First-principles data

Ta2N (space group P-31m), -1.5% biaxial strain in the (0001) plane by HSE06 => volume per atom 13.0 Å^3/atom
LaAlO3 (space group Pm-3m, No. 221), on the lattice of LaTiO3 by PET-OMat-S (machine-learned potential) (remark: without LO-TO splitting) => maximum zone-center phonon frequency (no LO-TO splitting) 514 cm⁻¹
AgYS2 (space group R3m, No. 160) by HSEsol => effective mass of electrons 0.58 m₀
Pb6CdS7 (space group I4/mmm), +1% biaxial strain in the (001) plane by PET-OMAD-S (machine-learned potential) => energy relative to the unstrained structure 2.037 meV atom⁻¹, half-trace of the in-plane stress tensor (compression negative) 1.272 GPa